Computed values

In₃Ga₄P₆As [Imm2, No. 44], silicon-for-phosphorus substitution (site 3 of 6), 1 out of 12
functional: hybrid DFT (HSE06)
remark: doubtful: it includes the strain energy of another functional's geometry
ΔE_sub: 2.1 eV

Hf₃Ti₂Ge₃ [P6₃/mcm, No. 193], tin-for-germanium substitution, 1 out of 12
functional: hybrid DFT (HSE06)
ΔE_sub: 1.1 eV

LaAgCdP₂ [P3m1, No. 156], magnesium-for-silver substitution, 1 out of 9
functional: DFT (r2SCAN)
remark: doubtful
ΔE_sub: -0.6 eV

Nb2O5 [P-1], Ru substituting for Nb, 1 in 8
functional: DFT (r2SCAN)
ΔE_sub: 7.3 eV

Zr₄C₂SbS [P-6m2, No. 187], scandium-for-zirconium substitution (site 1 of 2), 1 out of 16
functional: DFT-PBEsol
ΔE_sub: 0.0 eV

rock-salt InAs [Fm-3m], Co substituting for In, 1 in 27
functional: hybrid DFT (HSE06)
remark: doubtful: it includes the strain energy of another functional's geometry
ΔE_sub: 1.0 eV

TaMoN [P4/nmm, No. 129], sodium-for-molybdenum substitution, 1 out of 8
functional: DFT (r2SCAN)
ΔE_sub: 3.9 eV

A15 V₃Ge [Pm-3n, No. 223], rhodium-for-germanium substitution, 1 out of 8
functional: hybrid DFT (HSE06)
ΔE_sub: 0.1 eV

AlSiCN [P3m1, No. 156], bismuth-for-silicon substitution, 1 out of 18
functional: DFT-PBEsol
ΔE_sub: 6.8 eV

Mg2Ir5GaB2 [P4/mbm], Zn substituting for Ga, 1 in 4
functional: rev-vdW-DF2
remark: doubtful: it includes the strain energy of another functional's geometry
ΔE_sub: 0.6 eV

Sb₄O₅Cl₂ [P2₁/c, No. 14], tellurium-for-chlorine substitution, 1 out of 8
functional: DFT (r2SCAN)
ΔE_sub: 2.8 eV

FeCo₈Ni [Pm, No. 6], aluminum-for-iron substitution, 1 out of 4
functional: GAM
remark: doubtful: it includes the strain energy of another functional's geometry
ΔE_sub: -0.8 eV